First-principles data

Q: What does a learned potential, on a structure that the potential relaxed and DFT didn't give for LiNa5Si2O7 in No. 1?
A: The volume by a learned potential, on a structure that it relaxed and DFT didn't is 12.06 Å³ per atom, the formation energy by a learned potential, on a structure that it relaxed and DFT didn't is -2.489 eV per atom and the energy above rivals by a learned potential, on a structure that it relaxed and DFT didn't is 61 meV per atom.